First-principles data

Ca2Co2RuGe5 in Ibam / r2SCAN / computed E_gap 0.0 eV